Calculated properties

crystal & symmetry & method & 400–700 nm absorption cross section per volume of a sphere in water in the small-particle limit [μm²/μm³] & 700–1350 nm absorption cross section per volume of a sphere in water in the small-particle limit [μm²/μm³] \\
\hline
monoclinic Ca$_2$Rh$_2$B & C2/c & r2SCAN meta-GGA & 20 & 5.6 \\
tetragonal Sr$_2$Pd$_3$PtIn$_4$ & P$\bar{4}$m2 & r2SCAN meta-GGA & 35 & 4.2 \\
orthorhombic Ca$_3$Cu$_4$Si$_4$ & Immm & r2SCAN meta-GGA & 15 & 11 \\
tetragonal MnPtCu$_2$ & P4/mmm & r2SCAN meta-GGA & 14 & 4.6 \\
MgAu2Ge & P21/m & r2SCAN meta-GGA & 12 & 4.0 \\
monoclinic Sc$_2$Rh$_2$In$_3$ & C2/m & r2SCAN meta-GGA & 15 & 6.5 \\
hexagonal Tb$_2$NiAs$_2$ & P6$_3$/mmc & r2SCAN meta-GGA & 14 & 5.4 \\
tetragonal Fe$_3$Ni & P4/mmm & r2SCAN meta-GGA & 16 & 4.6 \\
orthorhombic Ni$_2$RhGe & Fmmm & r2SCAN meta-GGA & 13 & 3.6 \\
hexagonal NbVP & P$\bar{6}$2m & r2SCAN meta-GGA & 10 & 3.0 \\
V2WIr3 & P4/mmm & r2SCAN meta-GGA & 7.5 & 4.8 \\
orthorhombic LaIr$_2$Zn$_5$ & Immm & r2SCAN meta-GGA & 21 & 3.9 \\
FeAl2 & Fd-3m & r2SCAN meta-GGA & 11 & 3.9 \\
β-MgPd$_3$ & Pm$\bar{3}$m & r2SCAN meta-GGA & 17 & 5.3 \\
orthorhombic LaRhC$_2$ & Amm2 & r2SCAN meta-GGA & 13 & 2.1 \\
orthorhombic K$_2$AgCl$_3$F & Immm & r²SCAN+rVV10 & 7.7 & 28 \\
PdCu9Au2 & P4/mmm & r2SCAN meta-GGA & 24 & 2.8 \\
rhombohedral Ni$_3$Rh$_2$ & R$\bar{3}$m & r2SCAN meta-GGA & 9.8 & 2.5 \\
hexagonal Ca$_3$Ag$_5$ & P$\bar{6}$2m & r2SCAN meta-GGA & 37 & 5.2 \\
tetragonal NiCu$_3$ & P4/mmm & r2SCAN meta-GGA & 20 & 4.0 \\
orthorhombic Cu$_5$In & Cmmm & r2SCAN meta-GGA & 27 & 0.68 \\
ZnIn4 & I4/m & r2SCAN meta-GGA & 2.9 & 0.94 \\
orthorhombic Nb$_5$Ir & Cmmm & r2SCAN meta-GGA & 12 & 2.9 \\
rhombohedral K$_2$Pd$_3$Ag & R$\bar{3}$m & r2SCAN meta-GGA & 25 & 5.6 \\
orthorhombic La$_3$Mg$_3$In$_8$ & Immm & r2SCAN meta-GGA & 12 & 4.2 \\
tetragonal NiCu$_2$Zn$_5$ & I4/mmm & r2SCAN meta-GGA & 17 & 3.6 \\
hexagonal MnAuZn & P$\bar{6}$2m & r2SCAN meta-GGA & 22 & 4.2 \\
orthorhombic Sn$_3$S & Pmm2 & r²SCAN+rVV10 & 15 & 5.8 \\
orthorhombic Y$_2$Pd$_4$Zn$_5$ & Fmmm & r2SCAN meta-GGA & 23 & 5.2 \\
Au2NbGa & P4/mmm & r2SCAN meta-GGA & 15 & 4.9 \\
rhombohedral BaCu$_6$Al$_{12}$ & R$\bar{3}$m & r2SCAN meta-GGA & 9.5 & 2.9 \\
orthorhombic Y$_3$Co$_2$Sn$_7$ & Cmmm & r2SCAN meta-GGA & 13 & 4.9 \\